DFT results

When ZnIn6SiN8 (P-42m) is calculated with PBEsol, the formation energy is -0.14 eV/atom.
We ran r2SCAN on Ti₃Co₆Ni₂Pt (#12) (remark: doubtful) and found that its formation energy is -0.35 eV/atom.
We ran LDA on W₂STe₃ (#164) (remark: doubtful: it includes the strain energy of another functional's geometry) and found that its formation energy is -0.28 eV/atom.
We ran HSE06 on Ti2RuNiAl2 (P-6m2) (remark: doubtful: it includes the strain energy of another functional's geometry) and found that its formation energy is -0.57 eV/atom.